Simulation summary

At the PBEsol level, tetragonal O2Zr (+2% [110] uniaxial strain) shows a calculated band gap Eg of 3.79 eV. In the lab, unstrained O2Zr (tetragonal, P42/nmc) shows a band gap of 5.8 eV.